## HfTi2NbN4 (P4mm), Fe_Ti (site 1 of 2), 1 in 8
HSE12s results
remark: doubtful: the k-mesh, or the interpolation on it, may be too coarse
M_tot per cell: 4.296 μ_B

## CuHgSI (Pna21), neutral Cu_S, 32-atom cell
r2SCAN+D4 results
M_tot per cell: 1 μ_B
maximum site-projected spin moment: 0.095 μ_B

## Mn2Ta2O7 (C2/m), Hf_Ta, 1 in 6
r2SCAN+rVV10 results
remark: not the ground state
M_tot per cell: 29 μ_B
maximum site-projected spin moment: 4.304 μ_B

## HfGe3O8 (P2/m), Ag_Ge (site 2 of 2), 1 in 12
WC results
M_tot per cell: 1 μ_B
maximum site-projected spin moment: 0.338 μ_B

## NaSrLaF6 (P3), O_F (next to 8 F, 1 La, 1 Na and 2 Sr), 8.33% O
PBEsol+D3 results
M_tot per cell: 1 μ_B
maximum site-projected spin moment: 0.929 μ_B

## Al2B5N7 (Cm), neutral V_B (site 2 of 3), 42-atom cell
optB88-vdW results
M_tot per cell: 0.999 μ_B
maximum site-projected spin moment: 0.473 μ_B

## ThNAt (P4/nmm), neutral H_i, 24-atom cell
TASK results
M_tot per cell: 1 μ_B
maximum site-projected spin moment: 0.279 μ_B

## tausonite (SrTiO3), As_Ti, 1 in 8
r2SCAN+D3(BJ)-ATM results
remark: doubtful
M_tot per cell: 0.333 μ_B
maximum site-projected spin moment: 0.062 μ_B

## LiBa2GaS4 (P21/m), As_S (site 1 of 3), 1 in 16
LDA results
M_tot per cell: 0.999 μ_B
maximum site-projected spin moment: 0.308 μ_B

## cubic pyrochlore Ca2Nb2O7, Sn_Nb, 1 in 8
r2SCAN+D3(BJ)-ATM results
M_tot per cell: 1 μ_B
maximum site-projected spin moment: 0.248 μ_B

## FePO4 (P-1), neutral Fe vacancy, 36-atom cell
HLE16 results
remark: doubtful: the run may have ended in a false, metastable or unconverged electronic or spin state
M_tot per cell: 2.003 μ_B

## Cu2ZnSnSe4 (I-42m), Rh substituting for Cu, 1 in 8
GGA-PBEsol results
remark: doubtful: the moment doesn't fit the electron count, so bands are partly filled on this k-mesh
M_tot per cell: 0.963 μ_B
maximum site-projected spin moment: 0.411 μ_B

## low-temperature monoclinic BiPO4, Ge_P, 1 in 4
TASK results
M_tot per cell: 0.995 μ_B
maximum site-projected spin moment: 0.174 μ_B

## orthorhombic SiS2 (Ibam), C_S, 1 in 24
rVV10 results
M_tot per cell: 2 μ_B
maximum site-projected spin moment: 0.920 μ_B

## 21R-SiC (R3m), Bi_Si (site 2 of 7), 14.3% Bi
LDA results
M_tot per cell: 0.995 μ_B
maximum site-projected spin moment: 0.707 μ_B

## 3R-LaCuO2, Bi_Cu, 1 in 8
TASK results
M_tot per cell: 2.001 μ_B

## ZnN6 (C2), P_Zn, 12.5% P
r²SCAN results
M_tot per cell: 1 μ_B
maximum site-projected spin moment: 0.206 μ_B

## Ba2IrCuO6 (I4/m), K_Ba, 1 in 6
HISS results
remark: not the ground state
M_tot per cell: 13 μ_B
maximum site-projected spin moment: 1.516 μ_B

## SrAsH (P21/m), Si substituting for As, 1 in 16
r2SCAN+D3(BJ)-ATM results
M_tot per cell: 1 μ_B
maximum site-projected spin moment: 0.067 μ_B

## HfZr2S4Se2 (P-3m1), As substituting for Se, 1 in 8
HSE06+D3(BJ) results
remark: doubtful
M_tot per cell: 0.000 μ_B
maximum site-projected spin moment: 0.000 μ_B

## scheelite-type BaMoO4 (I41/a), Lu substituting for Mo, 1 in 4
TM results
M_tot per cell: 3 μ_B
maximum site-projected spin moment: 0.438 μ_B

## scheelite CaWO4, Zr_Ca, 25% Zr
PBEsol+SOC results
remark: doubtful: the moment doesn't fit the electron count, so bands are partly filled on this k-mesh
M_tot per cell: 1.172 μ_B
maximum site-projected spin moment: 0.622 μ_B
largest magnitude of the atomic orbital moment μ_L: 0.031 μ_B

## M-YTaO4 (C2/c), Cd substituting for Ta, 1 in 4
LDA results
M_tot per cell: 2.997 μ_B
maximum site-projected spin moment: 0.406 μ_B

## BaCoSO (P21/m), La_Ba, 1 in 8
BEEF-vdW results
M_tot per cell: 1.002 μ_B
maximum site-projected spin moment: 2.162 μ_B

## Mg2ZnS3 (Cc), Cu_Zn, 1 in 6
GGA-PBEsol results
M_tot per cell: 1 μ_B
maximum site-projected spin moment: 0.367 μ_B

## Ir5Rh2Co7 (P3m1), Pt substituting for Co (site 6 of 7), 14.3% Pt
TPSS results
remark: doubtful
M_tot per cell: 12.66 μ_B

## NaAcTe2 (R-3m), neutral Li_i, 28-atom cell
HSEsol results
remark: doubtful
M_tot per cell: 1 μ_B

## Ga6Al2N5P3 (Pm), neutral V_Ga (site 2 of 6), 32-atom cell
MS1 results
remark: doubtful: the moment doesn't fit the electron count, so bands are partly filled on this k-mesh
M_tot per cell: 1.804 μ_B
maximum site-projected spin moment: 0.408 μ_B

## Mg6ZrS8 (I4/mmm), Sb_S (6-fold site), 1 in 16
HLE16 results
remark: doubtful
M_tot per cell: 0.998 μ_B

## In6NP5 (Pmm2), Fe_In (site 4 of 4), 1 in 12
GGA-PBEsol results
remark: doubtful: the moment doesn't fit the electron count, so bands are partly filled on this k-mesh
M_tot per cell: 2.776 μ_B
maximum site-projected spin moment: 2.059 μ_B

## Sc2InGaO6 (R3), neutral V_Sc (site 2 of 2), 40-atom cell
GGA-PBEsol results
M_tot per cell: 3 μ_B
maximum site-projected spin moment: 0.384 μ_B

## Ca3Co2O6 (R-3c), Mg_Co (site 1 of 2), 1 in 8
r²SCAN results
M_tot per cell: 13 μ_B
maximum site-projected spin moment: 2.942 μ_B